[PBEsol] tetraindium triselenide in Pnnm, +1.2% (001) biaxial strain: maximum distance from Se to its first-shell neighbors = 3.123 Å, ε_zz (z normal to the (001) plane) = -0.947 %
[r2SCAN] ZnCd2SeTe2 in Imm2: maximum distance from Se to its first-shell neighbors = 2.680 Å
[PBE+D3(BJ)] selenium disulphide in C2, -2% (010) biaxial strain: maximum distance from Se to its first-shell neighbors = 2.411 Å, ε_zz (z normal to the (010) plane) = 2.519 %
[PBE+D3(BJ)] ordered SnS1.5Se0.5 in Pm, +2% (100) biaxial strain: maximum distance from Se to its first-shell neighbors = 2.712 Å, ε_zz (z normal to the (100) plane) = -2.113 %
[PBE+D3(BJ)] NbW3Se8 in Imm2, at 4 GPa: maximum distance from Se to its first-shell neighbors = 2.560 Å, volumetric strain = -5.969 %
[r2SCAN] Si3GeN4SeO in P1, -0.75% biaxial strain in the (100) plane: maximum distance from Se to its first-shell neighbors = 2.271 Å, ε_zz (z normal to the (100) plane) = 0.285 %
[PBE+D3(BJ)] Mo2Se3Te in Imm2, +1.5% biaxial strain in the (010) plane: maximum distance from Se to its first-shell neighbors = 2.552 Å, ε_zz (z normal to the (010) plane) = -0.666 %
[PBE+D3(BJ)] Sb4SSe2Te3 in Cm, +1% biaxial strain in the (001) plane: maximum distance from Se to its first-shell neighbors = 3.006 Å, ε_zz (z normal to the (001) plane) = -0.768 %
[PBEsol] MgZnSeTe in Pmm2: maximum distance from Se to its first-shell neighbors = 2.578 Å
[PBEsol] SnGe3SSe3 in Pmm2: maximum distance from Se to its first-shell neighbors = 3.076 Å
[PBEsol] Hg3Cd2Se2Te3 in Imm2, +1.5% (001) biaxial strain: maximum distance from Se to its first-shell neighbors = 2.706 Å, ε_zz (z normal to the (001) plane) = -2.211 %
[PBEsol] Zn3HgS2Se2 in Amm2, +2% (010) biaxial strain: maximum distance from Se to its first-shell neighbors = 2.611 Å, ε_zz (z normal to the (010) plane) = -1.597 %
[PBE+D3(BJ)] Mo3WS4Se4 in Pm, -2% (001) biaxial strain: maximum distance from Se to its first-shell neighbors = 2.523 Å, ε_zz (z normal to the (001) plane) = 0.785 %
[PBEsol] Bi3Se4Br in C2/m, -0.8% uniaxial strain along [010]: maximum distance from Se to its first-shell neighbors = 2.836 Å, mean transverse normal strain = 0.240 %
[PBE+D3(BJ)] ordered WS0.75Se1.25 in Cm, -0.75% (100) biaxial strain: maximum distance from Se to its first-shell neighbors = 2.533 Å, ε_zz (z normal to the (100) plane) = 0.279 %
[PBEsol] Hg3Cd3S4Se2 in Cm, +0.8% [100] uniaxial strain: maximum distance from Se to its first-shell neighbors = 2.654 Å, mean transverse normal strain = -0.295 %